Computed values

RPBE//r²SCAN+rVV10 predicts that the ligand transfer F* + TiCl4 → Cl* + TiFCl3, which hands Cl to a top Zn atom (originally bonded to 4 F and 1 O) on fluorinated wurtzite ZnO(10-10), with 11.9 F per nm² (1.34 nm² cell) (remark: r2SCAN+rVV10 missed its lab check on barriers; a higher saddle may lie on the way; a lower path may exist; the barrier may be largely the molecule's release from another site; the saddle covers only part of the step; the surface is metastable, as it has a lower form) has an ETS relative to the separated reactants of 0.95 eV and an energy barrier of the back reaction from an intermediate of 0.66 eV.

r²SCAN+rVV10 predicts that the reaction [C5H7O2]* + Ru(dmbd)(CO)3 → [C5H7O2]Ru(dmbd)(CO)2* + CO (Ru(dmbd)(CO)3 = tricarbonyl(2,3-dimethylbutadiene)ruthenium) at a full inhibitor layer of acetylacetone (enol) (bound by Hacac + NH2* → C5H7O2* + NH3; 3.4 per nm²), less one molecule per cell, on a-Si3N4 with an areal density of 4.3 per nm² for NH2 and 4.3 per nm² for NH (1.16 nm² cell) (remark: not checked against measurements; an unconfirmed saddle; its edge-sharing tetrahedra may be unusually reactive; one patch of a glass that a learned potential made; the slab has a lower form) has an apparent activation energy relative to the separated reactants of 1.09 eV and an Ea from the adsorbed state of 1.87 eV.

r²SCAN+rVV10 predicts that the reaction [C5H7O2]* + MoO2Cl2 → Cl* + [C5H7O2]MoO2Cl* at a full inhibitor layer of acetylacetone (enol) (bound by Hacac + OH* → C5H7O2* + H2O; 3.6 per nm²) on amorphous Al2O3 with 7.2×10¹⁴ OH/cm² (1.11 nm² cell) (remark: not checked against measurements; from a constrained structure, not a true saddle; one patch of a glass that a learned potential made; the slab has a lower form) has an apparent activation energy relative to the separated reactants of 0.78 eV and an Ea from the adsorbed state of 1.20 eV.

r²SCAN on r²SCAN+rVV10 geometries predicts that the reaction Si-O + H2O → Si-OH + H-O of one molecule with one Si-O bond in amorphous-phase Al2SiO5 (at one 1.66 Å bond picked as typical, with the attacked Si bonded to 4 O, and the leaving O to 1 Si and 2 Al at angles of 106° and 116° to the bond) (remark: barely checked against measurements; a learned potential made the glass; other bonds change too; probably about 0.2 eV too low, to judge by coupled cluster on molecules; the search is unsure in glasses with a metal; the highest of 2 saddles; the attacked bond doesn't fully break; a higher saddle may lie on the way) has a reaction barrier measured from the free molecule and the empty glass of 1.47 eV.

rev-vdW-DF2//r²SCAN+rVV10 gives the reaction Ru(EtCp)2 → C14H17Ru* + H* (by C-H scission; Ru(EtCp)2 = bis(ethylcyclopentadienyl)ruthenium) at a full inhibitor layer of 3-hexyne (bound by hexyne → C6H9* + ½ H2; 3.4 per nm²), less one molecule per cell, on clean W(110) surface (1.48 nm² cell) (remark: not checked against measurements) an apparent activation energy relative to the separated reactants of 0.35 eV, an Ea from the adsorbed state of 1.12 eV, a ΔETS, inhibited minus uninhibited surface, each at its best site of 3.81 eV and a ΔE_rxn (separated reactants → adsorbed products) of -1.04 eV.

optB88-vdW//r²SCAN+rVV10 predicts that the reaction [C4H9O3P]H* + MoO2Cl2 → [C4H9O3P]MoO2Cl* + HCl at a full inhibitor layer of butylphosphonic acid (bound by BuPO3H2 → PC4H10O3* + ½ H2; 5.6 per nm²), less one molecule per cell, on bare TiN(100) (1.78 nm² cell) (remark: not checked against measurements; the top may be a constrained point on the way into the layer) has an apparent activation energy relative to the separated reactants of -0.12 eV.

HSE06-D3(BJ)//r²SCAN+rVV10 gives the reaction O-H* + AlCl3 → O-AlCl2* + HCl at a full inhibitor layer of (dimethylamino)trimethylsilane (bound by SiMe3(NMe2) + H* → SiC3H9* + C2H7N; 2.8 per nm²), less one molecule per cell, on amorphous SiO2 with 4.1 OH per nm² (1.45 nm² cell) (remark: not checked against measurements; one patch of a glass that a learned potential made; the slab has a lower form) an apparent activation energy relative to the separated reactants of -0.81 eV, an Ea from the adsorbed state of 0.72 eV, a ΔETS, inhibited minus uninhibited surface, each at its best site of 0.33 eV, a ΔE_rxn (separated reactants → adsorbed products) of -1.34 eV and a reaction energy from the separated reactants to the separated products of -0.95 eV.

r²SCAN+rVV10 gives the reaction Si-O + HCl → Si-Cl + H-O of one molecule with one Si-O bond in amorphous silicon oxycarbide with 9% C and no H (modelled as Si42C10O64) (at one 1.67 Å bond picked as typical, with the attacked Si bonded to 3 O and 1 C, and the leaving O to 2 Si at an angle of 131° to the bond) (remark: barely checked against measurements; the glass is a bond-switching model; probably about 0.2 eV too low, to judge by coupled cluster on molecules) a reaction barrier measured from the free molecule and the empty glass of 1.59 eV and a barrier height from the molecule's lowest-energy configuration adjacent to the bond of 2.15 eV.

r²SCAN+rVV10 gives the reaction Mo(NtBu)2(NMe2)2 → Mo(NtBu)2(NMe2)* + NMe2* (Mo(NtBu)2(NMe2)2 = bis(tert-butylimido)bis(dimethylamido)molybdenum) at a full inhibitor layer of butanethiol (bound by BuSH → C4H9S* + ½ H2; 5.9 per nm²) on clean Mo(110) surface (1.54 nm² cell) (remark: not checked against measurements; a surface atom is drawn up, over an unknown barrier; its electronic state is in doubt; the top may be a constrained point on the way into the layer) an apparent activation energy relative to the separated reactants of 7.28 eV and a ΔETS, inhibited minus uninhibited surface, each at its best site of 11.94 eV.

PBE0-D3(BJ) on r²SCAN+rVV10 geometries predicts that the reaction Si-H + H2 → Si-H + H2 of one molecule with one Si-H bond in hydrogenated amorphous silicon (a-Si:H) containing 10% hydrogen (H12Si108 supercell) (at one 1.5 Å bond picked for a low product, with the attacked Si bonded to 1 H and 3 Si, and the leaving H to 1 Si) (remark: barely checked against measurements; a learned potential made the glass; other bonds change too; some cells of the glass have a lower form; probably about 0.2 eV too low, to judge by coupled cluster on molecules; counted from a lower form of the glass) has a reaction barrier measured from the free molecule and the empty glass of 2.37 eV.

optB88-vdW//r²SCAN+rVV10 predicts that the reaction Ru(tmm)(CO)3 → Ru(tmm)(CO)2* + CO* (Ru(tmm)(CO)3 = tricarbonyl(trimethylenemethane)ruthenium) at a full inhibitor layer of acetylacetone (enol) (bound by Hacac → C5H7O2* + ½ H2; 2.5 per nm²), less one molecule per cell, on clean Ru(0001) surface (1.57 nm² cell) (remark: not checked against measurements; the top may be a constrained point on the way into the layer) has an apparent activation energy relative to the separated reactants of 0.04 eV and a ΔETS, inhibited minus uninhibited surface, each at its best site of 3.19 eV.

HSE06-D3(BJ)//r²SCAN+rVV10 gives the reaction NH3(g) → NH2* + H* (dissociative adsorption; NH2 goes to the Ga atom and H to the N atom) at two bonded surface atoms (bare Ga and bare N) on adsorbate-free Al0.25Ga0.75N(10-10) (1.29 nm² cell) (remark: r2SCAN+rVV10 missed its lab check on barriers; one random arrangement of the alloy) a TS energy vs. separated reactants of -0.82 eV and a barrier for the reverse reaction of 1.34 eV.

r²SCAN+rVV10 gives the reaction [C4H10O3Si]H* + HfCp(NMe2)3 → [C4H10O3Si]Hf(C5H5)(NMe2)2* + HNMe2 (HfCp(NMe2)3 = (cyclopentadienyl)tris(dimethylamido)hafnium) at a full inhibitor layer of butyltrihydroxysilane (bound by Si(nBu)(OH)3 + OH* → SiC4H11O3* + H2O; 4.2 per nm²) on amorphous HfO2 with 6.7×10¹⁴ OH/cm² (1.19 nm² cell) (remark: not checked against measurements; from a constrained structure, not a true saddle; one patch of a glass that a learned potential made; the reference layer relaxed to a lower form) an apparent activation energy relative to the separated reactants of -0.30 eV and an Ea from the adsorbed state of 0.50 eV.

r²SCAN on r²SCAN+rVV10 geometries gives the reaction Si-O + HF → Si-F + H-O of one molecule with one Si-O bond in amorphous-phase Si2N2O (at one 1.63 Å bond picked for a low transition state, with the attacked Si bonded to 3 O and 1 N, and the leaving O to 2 Si at an angle of 122° to the bond) (remark: barely checked against measurements; a learned potential made the glass; probably about 0.2 eV too low, to judge by coupled cluster on molecules; the attacked bond doesn't fully break) a reaction barrier measured from the free molecule and the empty glass of 0.47 eV and a barrier height from the molecule's lowest-energy configuration adjacent to the bond of 0.89 eV.

optB88-vdW//r²SCAN+rVV10 gives the reaction MoO2Cl2 → MoO2Cl* + Cl* at a full inhibitor layer of (dimethylamino)trimethylsilane (bound by SiMe3(NMe2) → SiC5H14N* + ½ H2; 1.8 per nm²), less one molecule per cell, on clean Pt(111) surface (1.67 nm² cell) (remark: not checked against measurements; an unconfirmed saddle) an apparent activation energy relative to the separated reactants of -1.70 eV and a ΔETS, inhibited minus uninhibited surface, each at its best site of -0.59 eV.

rev-vdW-DF2//r²SCAN+rVV10 gives the reaction Ru(PhEt)(Et-chd) → C16H21Ru* + H* (by C-H scission; Ru(PhEt)(Et-chd) = (1-ethyl-1,4-cyclohexadiene)(ethylbenzene)ruthenium) on amorphous WO3 with 4.1 OH/nm² (model of the native oxide on W) (1.46 nm² cell) (remark: r2SCAN+rVV10 missed its lab check on barriers; a lower path may exist; one patch of a glass that a learned potential made; the path was followed in a higher electronic state) an apparent activation energy relative to the separated reactants of 0.31 eV.

r²SCAN+rVV10 predicts that the reaction Hf-N + NH3 → Hf-NH2 + H-N of one molecule with one Hf-N bond in amorphous-phase Hf2Si2O5N2 (lowest found in a search over such bonds) (remark: barely checked against measurements; a learned potential made the glass; probably about 0.2 eV too low, to judge by coupled cluster on molecules; the search is unsure in glasses with a metal; the attacked bond doesn't fully break; a higher saddle may lie on the way) has a reaction barrier measured from the free molecule and the empty glass of -0.31 eV.

rev-vdW-DF2//r²SCAN+rVV10 gives the reaction [C5H7O2]* + Ru(tmm)(CO)3 → [C5H7O2]Ru(tmm)(CO)2* + CO (Ru(tmm)(CO)3 = tricarbonyl(trimethylenemethane)ruthenium) at a full inhibitor layer of acetylacetone (enol) (bound by Hacac + OH* → C5H7O2* + H2O; 2.0 per nm²) on amorphous TiO2 with 4.1 OH per nm² (1.46 nm² cell) (remark: not checked against measurements; one patch of a glass that a learned potential made) an apparent activation energy relative to the separated reactants of 1.17 eV, an Ea from the adsorbed state of 1.86 eV, a ΔE_rxn (separated reactants → adsorbed products) of 1.04 eV and a reaction energy from the separated reactants to the separated products of 1.17 eV.

optB88-vdW//r²SCAN+rVV10 predicts that the reaction [C4H9S]* + RuCp2 → C5H5* + [C4H9S]Ru(C5H5) (RuCp2 = bis(cyclopentadienyl)ruthenium) at a full inhibitor layer of butanethiol (bound by BuSH → C4H9S* + ½ H2; 6.1 per nm²) on clean Cu(111) surface (1.48 nm² cell) (remark: not checked against measurements; a surface atom is drawn up, over an unknown barrier; an inhibitor lifts off the surface, over an unknown barrier; from a constrained structure, not a true saddle; its electronic state is in doubt) has an apparent activation energy relative to the separated reactants of 4.40 eV and an Ea from the adsorbed state of 4.93 eV.

PBE0-D3(BJ) on r²SCAN+rVV10 geometries gives the reaction Ti-O + H2O → Ti-OH + H-O of one molecule with one Ti-O bond in amorphous-phase SrTiO3 (at one 1.76 Å bond picked for a low transition state, with the attacked Ti bonded to 5 O, and the leaving O to 1 Ti and 2 Sr at angles of 96° and 141° to the bond) (remark: barely checked against measurements; a learned potential made the glass; other bonds change too; probably about 0.2 eV too low, to judge by coupled cluster on molecules; the search is unsure in glasses with a metal; the attacked bond doesn't fully break) a reaction barrier measured from the free molecule and the empty glass of -0.41 eV.

rev-vdW-DF2//r²SCAN+rVV10 gives the reaction O-[C4H12NSi]* + Ru(EtCp)2 → O-Ru(EtCp)* + [C4H12NSi]EtCp (Ru(EtCp)2 = bis(ethylcyclopentadienyl)ruthenium) at a full inhibitor layer of bis(dimethylamino)dimethylsilane (bound by SiMe2(NMe2)2 + H* → SiC4H12N* + C2H7N; 3.1 per nm²) on amorphous Ta2O5 with 4.7×10¹⁴ OH/cm² (1.27 nm² cell) (remark: not checked against measurements; from a constrained structure, not a true saddle; one patch of a glass that a learned potential made; the slab has a lower form) an apparent activation energy relative to the separated reactants of 5.35 eV and an Ea from the adsorbed state of 5.89 eV.

r²SCAN+rVV10 predicts that the reaction Si-N + CH3OH → Si-OCH3 + H-N of one molecule with one Si-N bond in amorphous SiCN:H dielectric whose H atomic fraction is 39% (represented by Si36N22C28H54) (mean over 3 typical bonds) (remark: barely checked against measurements; the glass is a bond-switching model; probably about 0.2 eV too low, to judge by coupled cluster on molecules; at some sites the attacked bond doesn't fully break) has a reaction barrier measured from the free molecule and the empty glass of 1.84 eV and a barrier height from the molecule's lowest-energy configuration adjacent to the bond of 2.40 eV.

PBE0-D3(BJ) on r²SCAN+rVV10 geometries gives the reaction Ge-O + HF → Ge-F + H-O of one molecule with one Ge-O bond in amorphous-phase GeO2 (lowest found in a search over such bonds) (remark: barely checked against measurements; a learned potential made the glass; probably about 0.2 eV too low, to judge by coupled cluster on molecules; the attacked bond doesn't fully break) a reaction barrier measured from the free molecule and the empty glass of 0.03 eV.

PBE0-D3(BJ) on r²SCAN+rVV10 geometries predicts that the reaction Si-C + NH3 → Si-NH2 + H-C of one molecule with one Si-C bond in non-crystalline SiBCN with 8 atom % H (represented by Si28B24N54C8H10) (at one 1.82 Å bond picked as typical, with the attacked Si bonded to 3 N and 1 C, and the leaving C to 2 B and 2 Si at angles of 104°, 111° and 119° to the bond) (remark: barely checked against measurements; the glass is a bond-switching model; other bonds change too; this glass's gap and easiest reactions may be those of defects; probably about 0.2 eV too low, to judge by coupled cluster on molecules) has a reaction barrier measured from the free molecule and the empty glass of 8.75 eV and a barrier height from the molecule's lowest-energy configuration adjacent to the bond of 0.73 eV.